Computed values

DFT-r2SCAN gives TiNi₉Zn₂ (space group No. 123) a stiffness matrix element C11 of 270 GPa, a stiffness matrix element C12 of 163 GPa, a stiffness matrix element C13 of 167 GPa, a stiffness matrix element C33 of 264 GPa, a stiffness matrix element C44 of 136 GPa and a stiffness matrix element C66 of 130 GPa.
DFT-HSE06 gives Na₂Nb₃F₉ (space group No. 12) a calculated E_g (direct) of 2.23 eV and a calculated E_g (with SOC) of 2.21 eV.
r2SCAN+rVV10 predicts that Rb₂Tl₂SnCl₆ (space group No. 12) has a cell volume per atom of 34.1 Å^3/atom.
DFT-r2SCAN gives AgHg₂F₆ (space group No. 136) an electron occupation of the 4d subshell per silver atom of 9.3, an Ag 4d-band center vs. VBM (occupied states) of -2.22 eV, an electron occupation of the 5d subshell per mercury atom of 9.9, a Hg 5d-band center vs. VBM (occupied states) of -4.32 eV, an electron occupation of the 2p subshell per fluorine atom of 5.7 and a F 2p-band center vs. VBM (occupied states) of -3.12 eV.